First-principles data

- O-vacancy defect near the interface between Al₂O₃ and GaN(0001), 3.1 Å from the Ga-face GaN (0001) interface (interface 1) into the amorphous Al₂O₃, bonded to 3 Al: hybrid DFT (HSE06) (remark: one site in one model; shallow levels aren't counted; a lower structure may be missing) stable defect charge at E_F − E_V = 0, with E_V that of GaN 2 e, stable charge state for the Fermi level at the GaN conduction band minimum 0.00 e
- an N vacancy near the interface of Si3N4 on the polar faces of GaN, 1.4 Å into the GaN from interface 1, the Ga face, (0001), of GaN against Si3N4, at a site bonded to 4 Ga: DFT (r2SCAN) (remark: one site in one model; shallow levels aren't counted) stable defect charge at E_F − E_V = 0, with E_V that of GaN 1 e, stable charge state for the Fermi level at the GaN conduction band minimum 0.00 e